DFT results

crystal	symmetry	functional	result
AsNbSe4	Cmmm	AM05	average volume per atom 24.2 A^3/atom
TaTiGe₄	F222	AM05	computed VBM–CBM gap 0.00 eV
Li8SnO6	R-3	PBE	effective mass of electrons 0.62 m_0
CdSn₂CaO₄	Pm	PBE	average volume per atom 19.7 A^3/atom